Calculated properties

Task: estimate the transition-state theory on optB88-vdW//r²SCAN+rVV10 (no better than guessing on published processes) result for the initial uptake of MoCl5 after the inhibitor dichlorodimethylsilane (100 Pa; a full layer wherever it stays) on bare W(110) vs. amorphous Si3N4 (4.3 nm⁻² NH2, 4.3 nm⁻² NH) (P_prec = 10 Pa) (remark: r2SCAN+rVV10 missed its lab check on sticking probabilities; first steps on ideal surfaces, not a film's selectivity; one patch of a glass that a learned potential made; the slab has a lower form; this approach missed its lab check on selectivity; uptake on Si3N4 is rough; uptake on W(110) may be too high).
Answer: log10(R_W(110)/R_Si3N4) for uptake at 250 °C 9.4, log10(R_W(110)/R_Si3N4) for uptake at 400 °C 8.7 and log10(R_W(110)/R_Si3N4) for uptake at 550 °C 8.1